{"compound": "B₃N₂P", "space_group": "I-4m2, No. 119", "system": "-1.6% uniaxial strain along [110]", "method": "GAM", "computed Eg (direct) [eV]": 1.742}